* single Cl atom inserted into amorphous W₂N, one supercell, lowest-energy site, W at 2.33, 2.43, 2.54, 2.54 and 2.55 Å, without ZPE: RPBE on rescaled r2SCAN geometries (remark: not checked against measurements; the glass itself settled at a site, which makes this unsure; a cell of the glass isn't fully settled; a most stable site has a host atom moved to another place, and a lower one may have been missed; a learned potential made the glass) energy change per atom on dissolving from Cl₂ gas into the most stable site 0.71 eV
* single N atom inserted into amorphous W₂C, one supercell, lowest-energy site, W at 2.05, 2.05, 2.06, 2.09 and 2.13 Å, without ZPE: r2SCAN meta-GGA (remark: not checked against measurements; a learned potential made the glass) energy change per atom on dissolving from N₂ gas into the most stable site -1.29 eV
* an extra Cl atom in amorphous Ta50C25N25, in one cell, at the most stable site, with nearby atoms Ta 2.44, Ta 2.55, Ta 2.56, Ta 2.76 Å away, without zero-point energy: PBEsol on rescaled r2SCAN geometries (remark: not checked against measurements; a site's energy may be too low, if the glass itself settled; a most stable site has a host atom moved to another place, and a lower one may have been missed; a learned potential made the glass) energy change per atom on dissolving from Cl₂ gas into the most stable site 0.02 eV
* single F atom inserted into amorphous Ta₅₀N₃₂O₁₈, one model cell, minimum-energy site, neighbouring Ta (2.13, 2.14 Å) and N (2.46 Å), no ZPE: RPBE on rescaled r2SCAN geometries (remark: not checked against measurements; a cell of the glass isn't fully settled; a learned potential made the glass) energy change per atom on dissolving from F₂ gas into the most stable site -4.05 eV
* an extra O atom in amorphous NbN, mean over cells, without zero-point energy: RPBE on rescaled r2SCAN geometries (remark: not checked against measurements; a most stable site has a host atom moved to another place, and a lower one may have been missed; a cell of the glass isn't fully settled; a learned potential made the glass) absorption energy per atom at the most stable site relative to triplet-state O₂ gas -3.36 eV
* an extra Cl atom in amorphous Ta75Si25, in one cell, at the most stable site, with nearby atoms Ta 2.41, Ta 2.42, Ta 2.45, Ta 2.54, Ta 2.57, Si 2.74, Si 2.75 Å away, without zero-point energy: RPBE on rescaled r2SCAN geometries (remark: not checked against measurements; a most stable site has a host atom moved to another place, and a lower one may have been missed; a learned potential made the glass) energy change per atom on dissolving from Cl₂ gas into the most stable site 1.01 eV
* an extra C atom in amorphous TiN, in one cell, at the most stable site, with nearby atoms Ti 2.10, Ti 2.12, Ti 2.13, Ti 2.15, Ti 2.20, Ti 2.28 Å away, without zero-point energy: RPBE on rescaled r2SCAN geometries (remark: not checked against measurements; a site's energy may be too low, if the glass itself settled; a most stable site has a host atom moved to another place, and a lower one may have been missed; a learned potential made the glass) solution energy per atom at the lowest-energy site, referenced to diamond -0.68 eV
* an extra Br atom in amorphous W2N, in one cell, at the most stable site, with nearby atoms W 2.55, W 2.68, W 2.73, N 2.89, W 2.93, W 2.95, W 3.21 Å away, without zero-point energy: RPBE on rescaled r2SCAN geometries (remark: not checked against measurements; a site's energy may be too low, if the glass itself settled; a most stable site has a host atom moved to another place, and a lower one may have been missed; a learned potential made the glass) energy change per atom on dissolving from Br₂ gas into the most stable site 1.34 eV
* an extra F atom in amorphous Ta50Si20N30, in one cell, at the most stable site, with nearby atoms Ta 2.15, Ta 2.27, Ta 2.28, Ta 2.45 Å away, without zero-point energy: PBEsol on rescaled r2SCAN geometries (remark: not checked against measurements; a most stable site has a host atom moved to another place, and a lower one may have been missed; a learned potential made the glass) energy change per atom on dissolving from F₂ gas into the most stable site -3.04 eV
* single O atom inserted into amorphous W₆₄B₂₀N₁₆, in one cell, at the most stable site, with nearby atoms W 2.17, W 2.19, W 2.19, W 2.21, N 2.46 Å away, without zero-point energy: PBEsol on rescaled r2SCAN geometries (remark: not checked against measurements; a learned potential made the glass) absorption energy per atom at the most stable site relative to triplet-state O₂ gas -2.85 eV
* single O atom inserted into amorphous W₂N, no ZPVE, mean of per-cell values: r2SCAN meta-GGA (remark: not checked against measurements; a site's energy may be too low, if the glass itself settled; a cell of the glass isn't fully settled; a most stable site has a host atom moved to another place, and a lower one may have been missed; the glass itself settled at a site, which makes this unsure; a learned potential made the glass) absorption energy per atom at the most stable site relative to triplet-state O₂ gas -3.46 eV
* an extra O atom in amorphous TiB2, in one cell, at the most stable site, with nearby atoms Ti 1.96, Ti 1.98, Ti 1.99, Ti 2.11, Ti 2.11 Å away, without zero-point energy: RPBE on rescaled r2SCAN geometries (remark: not checked against measurements; the glass itself settled at a site, which makes this unsure; a most stable site has a host atom moved to another place, and a lower one may have been missed; a learned potential made the glass) absorption energy per atom at the most stable site relative to triplet-state O₂ gas -3.38 eV